Computed values

vdW-DF3-opt2 gives BaPtO3 [Pm-3m] a net moment of 0.00 μB/atom.

DFT-r2SCAN gives F4 Ga1 Rb1 [Pmmn, No. 59] a net moment of 0.00 μB/atom.

DFT-r2SCAN predicts that O6 Tc1 Tl2 U1 [Fm3̄m, No. 225] has a net moment of 0.00 μB/atom.

r2SCAN+rVV10 predicts that KNaPd2S4 [C2/m] has a net moment of 0.00 μB/atom.

r2SCAN+rVV10 gives As1 Te1 Zr1 [Immm, No. 71] a net moment of 0.00 μB/atom.

r2SCAN+rVV10 predicts that Pd2 S1 Se3 [P3̄m1, No. 164] has a net moment of 0.00 μB/atom.

r2SCAN+U predicts that Mo2O5 [C2/c] has a net moment of 0.00 μB/atom.

DFT-r2SCAN gives Mg1 O6 Ra2 W1 [Fm3̄m, No. 225] a net moment of 0.00 μB/atom.

DFT-r2SCAN predicts that As1 Cl6 Cs3 [R3̄c, No. 167] has a net moment of 0.00 μB/atom.

DFT-r2SCAN predicts that Mn4 Na1 P3 [I4mm, No. 107] has a net moment of 0.00 μB/atom.

HSEsol gives As2 Pd1 Rb2 [Cmcm, No. 63] a net moment of 0.00 μB/atom.

DFT-r2SCAN predicts that Ca3 Li4 N6 V2 [C2/m, No. 12] has a net moment of 0.00 μB/atom.